| crystal | case | method | remark | result |
|---|---|---|---|---|
| α-cristobalite SiO2(101) with 4.9 single silanols per nm² | band of the Si-O stretch of O bonded to Hf and Si (mixed with the Hf-O stretch of O bonded to Hf and Si; one mode per cell) at the reacting site after the step O-H* + HfCp2Cl2 → O-Hf(C5H5)2Cl* + HCl, 1.6 nm² cell | r2SCAN+rVV10 | such values missed their lab check in r2SCAN+rVV10; the product may have lower forms | wave number (harmonic) 1046 1/cm; harmonic freq. (deuterated, H → D) 1045 1/cm |
| β-Si3N4(0001) surface terminated with 6.0 NH2 and 6.0 NH per nm² | band of the rock of NH2 bonded to Si (mixed with the bend of CH bonded to two C and Ru; 2 modes per cell) at the reacting site after the step N-H* + RuCp2 → N-Ru(C5H5)* + CpH, simulation cell of 1.5 nm² | r2SCAN+rVV10 | such values missed their lab check in r2SCAN+rVV10; the product may have lower forms | intensity-weighted mean harmonic frequency 909 1/cm; harmonic freq. (deuterated, H → D) 717 1/cm |